formula, functional, remark, result
orthorhombic Pd3B(110)/rhombohedral B(01-12) interface, r²SCAN+rVV10, this method failed a lab check: work of separation, work of separation 3.41 J/m²
Ti2AlN on 4H-SiC(0001), r2SCAN meta-GGA, -, interface energy -0.54 J/m²
I4/mmm Ca4Bi2O(001) on Pa-3 SrN2O6(100), r²SCAN+rVV10, -, work of separation 0.41 J/m²; shortest distance across 2.36 Å; interface dipole -0.49 eV
Pm-3m ZrIr3(100) on Pnma SrSnO3(010), r²SCAN+rVV10, this method failed a lab check: work of separation, work of separation 3.56 J/m²
C15 NdPt2(110)/fluorite CaF2(110) interface, r²SCAN+rVV10, this method failed a lab check: work of separation, work of separation 0.97 J/m²
V2AlC on InGaP2(001), r2SCAN meta-GGA, -, interface energy 0.45 J/m²
rhombohedral KYS2(0001)/tetragonal AgInS2(101) interface, r²SCAN+rVV10, -, work of separation 0.26 J/m²; shortest distance across 3.12 Å; interface dipole -2.72 eV
CoSn2 on ZnSe(001), r2SCAN meta-GGA, -, interface energy 0.52 J/m²
amorphous HfSiO4–Ti interface, r2SCAN meta-GGA, a learned potential made the glass; this method failed a lab check: effective work function on HfO₂, effective work function 3.922 eV
amorphous SiO2–PbPt interface, r2SCAN meta-GGA, a learned potential made the glass, effective work function 3.836 eV; work function of the parted electrode 3.814 eV; unrelaxed work of separation 0.079 J/m²
amorphous La2Sr2O5/4H-SiC insulator-semiconductor interface, r²SCAN with hybrid band edges, a learned potential made the glass; this method failed a lab check: barrier for electrons, electron barrier -0.106 eV
monoclinic Y2Si2O7(010)/cubic InSb(110), r²SCAN+rVV10 with HSE06 band edges, -, valence offset (film less substrate) -3.34 eV; conduction offset (film less substrate) 3.19 eV